antipolar orthorhombic (Pbca) HfO2 with Bi on 12.5% of the cation sites and compensating vacancies on 3.12% of the O sites, stress-free, one quasi-random Hf28Bi4O62 cell
functional: PBEsol
remark: not checked against measurements
shortest edge of the pseudocubic cell: 5.073 Å
middle edge of the pseudocubic cell: 5.117 Å
longest edge of the pseudocubic cell: 5.252 Å

gaseous RuF2(NH2), name: amidodifluororuthenium
functional: ωB97M-V//ωB97X-D3(BJ)
remark: a ground state's spin is unsure
change in the cation's energy on relaxing from the neutral's geometry: -0.28 eV
change in the anion's energy on relaxing from the neutral's geometry: -0.62 eV

N on O's site in a stack of monoclinic HfO₂(010) between TiN(001) electrodes, 4.3 Å from the electrode's outer plane at interface 1, in the monoclinic HfO2, at a site bonded to 3 Hf, 9.4×10¹³ per cm²
functional: LAK
remark: one site in one model; includes another atom's leaving its site; includes a wider rearrangement of the stack; not checked against measurements
formation energy at the electrode's Fermi level (against N2 molecules and O2 molecules): 1.84 eV

gaseous Os(OH)3, name: trihydroxoosmium
functional: r²SCAN-D4//ωB97X-D3(BJ)
remark: not checked against measurements; a ground state's spin is unsure
adiabatic electron affinity: 1.01 eV
anion vertical detachment energy: 1.11 eV